With PBE, we obtain for AlInScN3 (space group P3m1, No. 156) a CBM effective mass of 0.53 m_0.

With LDA, we obtain for Zr3CaSr2O9 (space group P4/mmm, No. 123) (under 4.5 GPa) a CBM effective mass of 0.47 m_0.